First-principles data

Task: estimate the DD-PBE0 on HSE06 geometries result for the Ta-Y pair (Ta_Hf–Y_Zr) in ordered Hf0.5Zr0.5O2 in Pc (polar orthorhombic phase, Hf and Zr in alternate (001) planes, charge +1, spin 1/2, about C1 symmetry, nucleus: Zr with 7 O at 1.98 to 2.32 Å, 3.1 Å from the atom with the most spin) (remark: a lower, rearranged state exists).
Answer: quadrupolar coupling constant of ⁹¹Zr 30.3 MHz and spin density integrated over the atom's Voronoi cell -0.006 electrons

Q: What does PBEsol on HSE06 geometries give for the Al-H pair (Al_Zr–H_i) in m-ZrO2 (charge -1, spin 1/2, about C1 symmetry, nucleus: Zr with 7 O at 2.08 to 2.41 Å, with the most spin) (remark: not checked against measurements; this charge is never the stable one)?
A: The quadrupolar coupling constant of ⁹¹Zr is -32.8 MHz.

Q: What does hybrid DFT (HSE06) give for the F-vacancy pair (F_O–Va_Zr) in zircon (ZrSiO4) (charge 0, spin 1/2, about C1 symmetry, nucleus: Zr with 8 O at 2.13 to 2.28 Å, 4.16 Å from the atom with the most spin) (remark: this charge is never the stable one)?
A: The quadrupolar coupling constant of ⁹¹Zr is -15.4 MHz, the EFG asymmetry parameter η is 0.47 and the spin density integrated over the atom's Voronoi cell is 0.000 electrons.